Calculated properties

According to r2SCAN+rVV10, K₂VSeS₂ in P-1 has a convex hull distance ΔE_hull of 5 meV atom⁻¹, a cohesive energy of 3.94 eV atom⁻¹ and a ρ of 2.70 g/cm³.